When MgAl₇P₇Te (Pmc2₁) is calculated with DD-RSH-CAM with spin-orbit coupling, the calculated excess of the least direct gap over the band gap by DD-RSH-CAM is 0.00 eV.
When CsTl₃Cl₄ (Im-3m) is calculated with DD-RSH-CAM with spin-orbit coupling, the calculated excess of the least direct gap over the band gap by DD-RSH-CAM is 0.00 eV.
When KBaAs (P4/nmm) is calculated with DD-RSH-CAM with spin-orbit coupling, the calculated excess of the least direct gap over the band gap by DD-RSH-CAM is 0.00 eV.
We ran DD-RSH-CAM with spin-orbit coupling on Cs2SiP2 (Ibam) and found that its calculated excess of the least direct gap over the band gap by DD-RSH-CAM is 0.37 eV.